Calculated properties

Formula, Symmetry, Theory, Remark, Lowest zone-centre optic mode frequency (negative when imaginary) [cm⁻¹]
Ca2Pt2GaSn3, Cm, DFT (PBEsol), -, 58.14
CoNi2Te2, Ibam, MACE-MPA-0 (machine-learned potential), -, 50.73
InGeTe, R-3m, MACE-MPA-0+D3(BJ) (machine-learned potential), -, 25.67
AgCu2PSe4, I-42m, DFT (PBEsol), -, 16.43
CoCuSnBi, P3m1, SevenNet-l3i5 (machine-learned potential), -, 92.92
BiSb2GaSe6, Cm, rVV10, -, 34.31
W3Cr, Fm-3m, DFT (PBEsol), -, 175.7
CoPt, I41/amd, SevenNet-l3i5 (machine-learned potential), -, 107.9
MnFe3Co, Cmmm, PET-OMat-S (machine-learned potential), -, 83.85
LaNi2In, P63/mmc, DFT (PBEsol), -, 56.54
Ni2Cu2Al3, R3m, PET-OMat-S (machine-learned potential), -, 62.20
ScRhCoSi2, I-4m2, PET-OMat-S (machine-learned potential), -, 161.6
BaTlAs, P3m1, DFT (PBEsol), -, 85.16
HgZn4STe4, Imm2, MACE-MPA-0 (machine-learned potential), -, 22.51
Pd7ZnSb2As2, I4/mmm, DFT (PBEsol), -, 29.50
Cd4ZnS5, R3m, PET-OMat-S+D3(BJ) (machine-learned potential), -, 28.40
Ni2In2Bi, P3m1, DFT (PBEsol), -, 47.19
ZrV4Ru5, P4/mmm, DFT (PBEsol), -, 58.44
Pd5Ag4, I4/mmm, EAM (force field), -, 89.94
Sc2In3N5, R3m, DFT (PBEsol), -, 48.92
Mg2MnSe3, Imm2, PET-OMat-S+D3(BJ) (machine-learned potential), not the ground state, 55.71
TiSi3C4, Cm, DFT (PBEsol), -, 196.5
Li2AcBS4, I-42m, DFT (PBEsol), -, 111.7
Ta4WMo, P4/mmm, EAM (force field), -, 73.21
InGaSSe, Pmn21, DFT-LDA, -, 42.76
ScBi3S6, P21/m, PET-OMAD-S+D3(BJ) (machine-learned potential), -, 17.34
MnGeCl4, C2/m, DFT-LDA, -, 64.61
ZrTaIr2, P4/mmm, PET-OMAD-S (machine-learned potential), -, 89.85
NbWMo2C2, P21, SevenNet-l3i5 (machine-learned potential), -, 98.38
CrIr3, Pmmn, DFT (PBEsol), -, 112.7
HfPd2Au, P4/mmm, DFT (PBEsol), -, 93.24
Nb2CuSi2, Immm, DFT (PBEsol), -, 133.9